{"formula": "Co4PdNi", "sg": "P3m1", "xc": "DFT (r2SCAN)", "remark": "without LO-TO splitting", "top optical phonon [cm-1]": 299}